[SCAN+rVV10] Ca8Sr3Ba3 (P-1): density of states within about 0.4 eV of the Fermi level = 1.282 states/eV per atom
[HSE06] AgPd4La2Sb3 (C222), Sn replacing Sb (5-fold site), 1-in-9 replacement: density of states within about 0.4 eV of the Fermi level = 0.317 states/eV per atom
[HSEsol] Cu3AgLa2As4 (P-4m2): density of states within about 0.4 eV of the Fermi level = 0.132 states/eV per atom
[rev-vdW-DF2] Nb4Ta4CN3 (P3m1): density of states within about 0.4 eV of the Fermi level = 0.409 states/eV per atom
[PBEsol] Nb4IrPd3Si4 (Pm), Ta substituting for Nb (site 3 of 4), 1 in 8: density of states within about 0.4 eV of the Fermi level = 0.527 states/eV per atom
[r2SCAN-L] Al3Mo4 (I4/mmm): density of states within about 0.4 eV of the Fermi level = 0.530 states/eV per atom
[AM05] SrNi2Zn3 (P6/mmm): density of states within about 0.4 eV of the Fermi level = 0.506 states/eV per atom
[AM05] Ti4N3 (I4/mmm), C replacing N (site 2 of 2), 16.7% C substitution: density of states within about 0.4 eV of the Fermi level = 0.543 states/eV per atom
[HSE12s] Sc7P3 (P6_3mc), neutral native Sc interstitial, 40-atom host supercell: density of states within about 0.4 eV of the Fermi level = 0.623 states/eV per atom
[SG4] Nb3HfC4 (Cmmm), Ta replacing Nb (site 1 of 2), 1-in-12 replacement: density of states within about 0.4 eV of the Fermi level = 0.331 states/eV per atom
[TM] FeHfP (Pnma): density of states within about 0.4 eV of the Fermi level = 0.655 states/eV per atom
[r²SCAN] V2P (Pnma), Nb substituting for V (13-fold site), 12.5% Nb: density of states within about 0.4 eV of the Fermi level = 0.725 states/eV per atom
[rMS-RPBEl] V3Cr4 (R-3), Mn substituting for Cr (next to 8 Cr), 1 in 16: density of states within about 0.4 eV of the Fermi level = 0.799 states/eV per atom
[BEEF-vdW] ordered W0.75Mo0.25Si2 (P4/mmm), neutral Mo on the W site (site 2 of 2), 48-atom host supercell: density of states within about 0.4 eV of the Fermi level = 0.126 states/eV per atom
[PBEsol] Cu7SrO12 (Im-3), neutral vacancy on the Cu sublattice (4-fold site), 40-atom host supercell: density of states within about 0.4 eV of the Fermi level = 0.715 states/eV per atom
[HSE06] Sn3GaPd4Y2 (P-4m2), neutral vacancy on the Y sublattice, 30-atom host supercell: density of states within about 0.4 eV of the Fermi level = 0.413 states/eV per atom
[PBEsol] C11b PdTi2, Ge replacing Pd, 1-in-9 replacement: density of states within about 0.4 eV of the Fermi level = 0.835 states/eV per atom
[BEEF-vdW] SnCu6O8 (Fm-3m), neutral Sn on the Cu site, 30-atom host supercell: density of states within about 0.4 eV of the Fermi level = 0.444 states/eV per atom
[r2SCAN+SOC] In2Sc6O (Fm-3m), Cd replacing In, 1-in-8 replacement: density of states within about 0.4 eV of the Fermi level = 1.008 states/eV per atom
[r2SCAN+SOC] AgPd2W (P4/mmm), Au replacing Ag, 25% Au substitution: density of states within about 0.4 eV of the Fermi level = 0.533 states/eV per atom
[PBEsol] BiSn3In3Cu4Sb (Pm): density of states within about 0.4 eV of the Fermi level = 0.374 states/eV per atom, energy of mixing from Cu4In3Sn3Sb2 and Cu4In3Sn3Bi2 in the R3m structure = -0.500 meV/atom
[r²SCAN] CdLi2Ge (Fm-3m), neutral vacancy on the Ge sublattice, 32-atom host supercell (remark: doubtful): density of states within about 0.4 eV of the Fermi level = 0.276 states/eV per atom
[HSE06] Pd2B (Pnnm): density of states within about 0.4 eV of the Fermi level = 0.205 states/eV per atom
[rev-vdW-DF2] HfGe2 (hafnium digermanide) (Cmcm): density of states within about 0.4 eV of the Fermi level = 0.287 states/eV per atom
[r²SCAN] WV2HfN2 (P4mm), P replacing N (next to 4 Hf, 1 V and 1 W), 12.5% P substitution: density of states within about 0.4 eV of the Fermi level = 0.534 states/eV per atom
[r2SCAN+rVV10] Pt5Co3 (P4/mmm), Pd replacing Pt (site 3 of 3), 10% Pd substitution: density of states within about 0.4 eV of the Fermi level = 0.783 states/eV per atom, spin polarisation near the Fermi level = -54.08 %, net spin moment of the cell = 16.14 μB, largest spin moment on one atom = 2.248 μB
[PBEsol] In2CuCo (P6/mmm), neutral Cu on the In site (next to 6 Co), 36-atom host supercell: density of states within about 0.4 eV of the Fermi level = 0.684 states/eV per atom, spin polarisation near the Fermi level = -46.34 %, largest spin moment on one atom = 1.367 μB
[r2SCAN+SOC] Ti2Pd3In (P-3m1), Zr substituting for Ti (next to 3 In, 8 Pd and 3 Ti), 1 in 12: density of states within about 0.4 eV of the Fermi level = 0.833 states/eV per atom
[PBEsol] Nb3Cr5N4 (P4mm), Ti substituting for Cr (site 2 of 5), 1 in 20 (remark: doubtful): density of states within about 0.4 eV of the Fermi level = 0.446 states/eV per atom, spin polarisation near the Fermi level = 4.32 %, net spin moment of the cell = 6.847 μB, largest spin moment on one atom = 1.976 μB
[LDA] GaFeZr4 (P4/mcc), neutral native Ga interstitial, 24-atom host supercell: density of states within about 0.4 eV of the Fermi level = 1.106 states/eV per atom
[r²SCAN] CsCl-type PdCa (Pm-3m), neutral O interstitial defect, 32-atom host supercell: density of states within about 0.4 eV of the Fermi level = 0.319 states/eV per atom
[HSE06] In6Pt (P4/mmm): density of states within about 0.4 eV of the Fermi level = 0.417 states/eV per atom